Calculated properties

Ti₄NiCu₃ (Pmm2)
functional: PET-OMat-S (machine-learned potential)
lowest q = 0 optical phonon frequency ν_opt (minus sign if imaginary): 97.86 cm-1

Y₄CSn₂ (I4/mmm)
functional: SevenNet-l3i5 (machine-learned potential)
lowest q = 0 optical phonon frequency ν_opt (minus sign if imaginary): 66.70 cm-1

CuGe₄Se₃Te₂ (I4mm)
functional: MACE-MPA-0 (machine-learned potential)
lowest q = 0 optical phonon frequency ν_opt (minus sign if imaginary): -97.49 cm-1

BaSrCa2Zn4Ge4 (C2/m)
functional: PET-MAD-S 1.6 (machine-learned potential)
lowest q = 0 optical phonon frequency ν_opt (minus sign if imaginary): 71.61 cm-1

NbCoNiCu (Pmmm)
functional: SevenNet-0 (machine-learned potential)
remark: doubtful: it relaxed to a cell whose proportions differ from the given one's by over 8%
lowest q = 0 optical phonon frequency ν_opt (minus sign if imaginary): 74.45 cm-1

HfZrCo₂Pd₂Zn₂ (P4̄m2)
functional: SevenNet-l3i5 (machine-learned potential)
lowest q = 0 optical phonon frequency ν_opt (minus sign if imaginary): -38.40 cm-1

TiNi₂Al (P4/mmm)
functional: BEEF-vdW
lowest q = 0 optical phonon frequency ν_opt (minus sign if imaginary): 146.7 cm-1

NiPd₄In (Cmmm)
functional: DFT (PBEsol)
lowest q = 0 optical phonon frequency ν_opt (minus sign if imaginary): 125.5 cm-1